Computed values

ωB97M-V/SMD//B3LYP-D4 predicts that the TS of Ga-N bond scission in Ga(OH)F(H₂O)-NHGa(OH)₂(H₂O) (GaN cluster model) via acid hydrolysis by H₃O⁺ in aqueous solution (3 further explicit waters, etchant at 1 mol/L, hydrolysis; at this point: Ga-N breaks and H transfer) has a bond order (Wiberg) of the Ga–N linkage to the departing fragment of 0.12, an IAO atomic charge at the Ga centre of 1.42 e and an IAO charge on the leaving N of -0.99 e.
r2SCAN+rVV10//rev-vdW-DF2 gives the reaction AlH(CH₃)₂* → AlH(CH₃)* + CH₃* on Al/Ir-terminated IrAl(110) precovered with 9.8 F per nm² (cell cross-section 1.02 nm^2) (remark: the same calculation in rev-vdW-DF2 missed its lab check on clean surfaces' barriers; the layer has a lower arrangement that the search missed; the saddle has no imaginary mode on a rigid slab; the surface itself rearranges; the layer rearranges into a higher form than its reference, and a lower one may exist; the search may have missed a lower arrangement of the layer; may include a further rebuilding of the surface) a transition-state energy relative to the gas-phase reactant of -4.44 eV.
PBEsol (partly with r2SCAN force constants) + T-matrix and Boltzmann transport gives interstitial Fe (Feᵢ) in wurtzite aluminum nitride in P6₃mc, #186 (q = +3, 1 unpaired spin, defect density 1e20 cm⁻³, RTA at 300 K without phonon-carrier scattering) (remark: the same calculation in r2SCAN missed its lab check on dopants that give free carriers; the defect's scattering is probably a little low; leaves out scattering by the defect's spin or reorientation) a phonon frequency at 50% thermal conductivity accumulation of 3.2 THz and a phonon MFP Λ at κ_cum/κ_L = 50% of 450 nm.
harmonic transition-state theory on rev-vdW-DF2 gives the reaction Cu(Me-amd)* → Cu(CH3NC(CH3)NCH2)* + H* on Al-terminated θ-CuAl2(001) precovered with 6.2 C2H5 per nm² (1.46 nm² cell, Me-amd: N,N'-dimethylacetamidinate) (remark: this method missed its lab check on clean surfaces' barriers; the layer has a lower arrangement that the search missed; the surface itself rearranges; the layer rearranges into a higher form than its reference, and a lower one may exist; may be too fast, as any rise to the separated fragments isn't counted) a decadic logarithm of the reactive sticking coefficient at 300 °C in the absence of blocking by the layer of -0.1.